Compound  Space group  Method  Bulk modulus B [GPa]
monoclinic Sc₄ZrRh intermetallic  C2/m  PET-OMat-S (machine-learned potential)  70